First-principles data

Within r²SCAN+D3(BJ), C₄Cl₄S₃ in P1̄ (remark: doubtful) is found to have a hole effective mass m_h* harmonically averaged over directions of 3.841 m_e.
SrLaFeSnO6 in Pc was studied in r²SCAN+rVV10 (remark: not the ground state; doubtful), where its hole effective mass m_h* harmonically averaged over directions equals 1.106 m_e.